Simulation summary

| crystal | symmetry | system | method | result |
|---|---|---|---|---|
| cubic perovskite KTaO3 | - | +2% (001) biaxial strain, out-of-plane dimension fixed | SevenNet-l3i5 (machine-learned potential) | lowest optical phonon frequency at Γ (imaginary shown as negative) -209.6 cm⁻¹ |
| CaH2 | Fm-3m, no. 225 | under an applied pressure of 3 GPa | PET-OMat-S+D3(BJ) (machine-learned potential) | lowest optical phonon frequency at Γ (imaginary shown as negative) 771.0 cm⁻¹ |
| InBC | P-6m2, no. 187 | - | DFT (LDA) | lowest optical phonon frequency at Γ (imaginary shown as negative) -124.3 cm⁻¹ |
| Bi2Te3 | - | isolated sheet, biaxial strain ε∥ = +1% | SevenNet-l3i5 (machine-learned potential) | lowest optical phonon frequency at Γ (imaginary shown as negative) 29.05 cm⁻¹ |
| InAlSe3 | P6_3/mmc, no. 194 | - | DFT-PBE | lowest optical phonon frequency at Γ (imaginary shown as negative) -79.75 cm⁻¹ |
| GaAlNP | P3m1, no. 156 | - | DFT (LDA) | lowest optical phonon frequency at Γ (imaginary shown as negative) 117.6 cm⁻¹ |
| Rb2Te | Fm-3m | on the lattice of Rb2Se | DFT-PBEsol | lowest optical phonon frequency at Γ (imaginary shown as negative) 91.60 cm⁻¹ |
| ω-Ti | - | +1% strain applied along the [11-20] axis | DFT-PBE | lowest optical phonon frequency at Γ (imaginary shown as negative) 136.5 cm⁻¹ |
| lonsdaleite Ge | - | under biaxial strain of -0.75% in the (0001) plane | SevenNet-l3i5 (machine-learned potential) | lowest optical phonon frequency at Γ (imaginary shown as negative) 65.01 cm⁻¹ |
| GeSi2N4 | R3m, no. 160 | - | DFT-PBE | lowest optical phonon frequency at Γ (imaginary shown as negative) 213.7 cm⁻¹; average electronic part of the relative permittivity 5.827 |
| t-HfO2 | - | +1.5% strain applied along the [100] axis | DFT-PBE | lowest optical phonon frequency at Γ (imaginary shown as negative) -78.23 cm⁻¹ |
| InGaAs2 | P3m1, no. 156 | under biaxial strain of -3% in the (10-10) plane | DFT-PBE | lowest optical phonon frequency at Γ (imaginary shown as negative) 38.70 cm⁻¹ |
| 2H-CuInO2 | P63/mmc | +1.2% biaxial strain in the (0001) plane | PET-OMAD-S+D3(BJ) (machine-learned potential) | lowest optical phonon frequency at Γ (imaginary shown as negative) 27.18 cm⁻¹ |
| NbPtSe4 | P2/m, no. 10 | - | PBE+D3(BJ) | lowest optical phonon frequency at Γ (imaginary shown as negative) -127.1 cm⁻¹ |
| BiSbSeTe2 | R3m, no. 160 | under an applied pressure of 3 GPa | PET-MAD-S 1.6+D3(BJ) (machine-learned potential) | lowest optical phonon frequency at Γ (imaginary shown as negative) 46.73 cm⁻¹ |
| thorium brannerite (ThTi2O6) | - | +2% strain applied along the [001] axis | DFT-PBEsol | lowest optical phonon frequency at Γ (imaginary shown as negative) 113.2 cm⁻¹ |
| WMoN2 | Pmm2, no. 25 | - | MACE-MPA-0 (machine-learned potential) | lowest optical phonon frequency at Γ (imaginary shown as negative) 152.1 cm⁻¹ |
| LaGa3 | Pm-3m, no. 221 | - | DFT-PBEsol | lowest optical phonon frequency at Γ (imaginary shown as negative) 56.99 cm⁻¹ |
| half-Heusler ZrCoBi | - | +1.5% strain applied along the [110] axis | PET-OMAD-S (machine-learned potential) | lowest optical phonon frequency at Γ (imaginary shown as negative) 173.6 cm⁻¹ |
| TiSiO4 | F-43m, no. 216 | initial symmetry F-43m | rigid-ion Morse (force field) | lowest optical phonon frequency at Γ (imaginary shown as negative) 80.54 cm⁻¹ |
| zinc-blende InP | F-43m | -3% biaxial strain in the (001) plane | PBE+D3(BJ) | lowest optical phonon frequency at Γ (imaginary shown as negative) 302.9 cm⁻¹ |
| SnZn2Se3 | Immm | - | MACE-MPA-0 (machine-learned potential) | lowest optical phonon frequency at Γ (imaginary shown as negative) -82.81 cm⁻¹ |
| Na2VNbO6 | Fm-3m, no. 225 | - | SevenNet-0 (machine-learned potential) | lowest optical phonon frequency at Γ (imaginary shown as negative) -222.6 cm⁻¹ |
| Sn3Ge3Si4 | Imm2, no. 44 | - | MACE-MPA-0 (machine-learned potential) | lowest optical phonon frequency at Γ (imaginary shown as negative) 33.88 cm⁻¹ |
| ScInN2 | C2/m | - | PET-OMAD-S (machine-learned potential) | lowest optical phonon frequency at Γ (imaginary shown as negative) 115.8 cm⁻¹ |
| Ba2ZrPbO6 | P4/mmm, no. 123 | under biaxial strain of +2.4% in the (001) plane | DFT-PBEsol | lowest optical phonon frequency at Γ (imaginary shown as negative) 16.08 cm⁻¹ |
| ZrPtS4 | P3m1, no. 156 | - | MACE-MPA-0+D3(BJ) (machine-learned potential) | lowest optical phonon frequency at Γ (imaginary shown as negative) 22.10 cm⁻¹ |
| Ge3Si3N8 | Cc, no. 9 | - | MACE-MPA-0 (machine-learned potential) | lowest optical phonon frequency at Γ (imaginary shown as negative) 128.1 cm⁻¹ |
| MgCuO2 | P-6m2, no. 187 | - | DFT-PBEsol | lowest optical phonon frequency at Γ (imaginary shown as negative) 209.1 cm⁻¹ |
| PdTe2 | P-3m1 | at 1.5 GPa | DFT-r2SCAN | lowest optical phonon frequency at Γ (imaginary shown as negative) 72.26 cm⁻¹ |
| Mg2Zn5S6Se | R3m | - | SevenNet-l3i5 (machine-learned potential) | lowest optical phonon frequency at Γ (imaginary shown as negative) 29.73 cm⁻¹ |
| cuprite-type Ag2O | - | - | DFT-PBEsol | lowest optical phonon frequency at Γ (imaginary shown as negative) 37.58 cm⁻¹ |